Compound & Symmetry & Method & Remark & Formation energy referenced to the P4/mmm phases of Ba5Bi2O2 and Ca5Bi2O2 [meV/atom] \\
\hline
tetragonal barium calcium bismuth oxide (Ba2Ca3Bi2O2) & #115 & WC & doubtful: the cell and its end members may not have kept one structure & 54.60 \\
BaCa4Bi2O2 & Pmm2 & MS1 & doubtful: the cell and its end members may not have kept one structure & 45.07 \\